Computed values

## BaPtSi3 (I4mm)
optPBE-vdW results
V/N: 20.3 Å³/atom

## Li6S2Se (I4/mmm), biaxially strained by +0.75% in the (001) plane
GGA-PBEsol results
V/N: 16.0 Å³/atom

## Ge4SSeTe2 (R-3m), under an applied pressure of 1.5 GPa
HSE results
V/N: 23.0 Å³/atom

## CsRbCaH4 (I4mm)
GGA-PBEsol results
hole effective mass mh* harmonically averaged over directions: 1.032 mₑ
GH: 12.21 GPa
aggregate Young's modulus Y (VRH): 29.89 GPa
elastic tensor component C11: 40.77 GPa
elastic tensor component C12: 8.24 GPa

## Fr2WOCl5 (I4mm), under an applied pressure of 2 GPa
GGA-PBEsol results
remark: without LO-TO splitting
maximum zone-center phonon frequency (no LO-TO splitting): 943 cm⁻¹

## ordered In0.25Al0.75Sb (R3m)
GGA-PBEsol results
remark: doubtful
lattice contribution to the c-axis thermal conductivity at 300 K: 9.037 W/m-K

## NaBe4P3 (R-3m)
r²SCAN+rVV10 results
hole effective mass mh* harmonically averaged over directions: 0.435 mₑ

## RuPt3 (Pm-3m)
LDA results
lowest optical phonon frequency at Γ (imaginary shown as negative): 133.9 cm⁻¹